ωB97X-D3(BJ) predicts that gaseous Te(NEtMe)2 (name: bis(ethylmethylamido)tellurium) has a center–ligand internuclear distance R(Te–N) of 1.988 Å and a N-Te-N bond angle of 109 °.